We ran r2SCAN on InWO4 [Pnma] (no spin) and found that its V/N is 17 Å³/atom.
We ran r2SCAN on cubic sodium copper oxide NaCu₃O₄ [Pm3̄n] and found that its V/N is 10 Å³/atom.
When Ti7Pd9Sb9 [C2] is calculated with r2SCAN, the V/N is 21 Å³/atom.
We ran r²SCAN+rVV10 on monoclinic Zr₂TiS₃Cl₃ [P2₁/m] and found that its V/N is 22 Å³/atom.
We ran r2SCAN on monoclinic palladium tin oxide Pd₃SnO₈ [P2/m] and found that its V/N is 12 Å³/atom.
When rhombohedral PbGeTe₂ [R3m] is calculated with r²SCAN+rVV10, the V/N is 30 Å³/atom.
We ran r2SCAN on tetragonal strontium tantalum niobium oxide SrTa₂Nb₂O₆ [P4/mmm] and found that its V/N is 13 Å³/atom.
We ran r2SCAN on rhombohedral lithium palladium silicide Li₂PdSi [R3̄m] and found that its V/N is 13 Å³/atom.